{"compound": "Rb3SnSb3", "space_group": "#8", "method": "r2SCAN+rVV10", "electronic density of states at the Fermi level N(EF) [per eV per atom]": 0.017}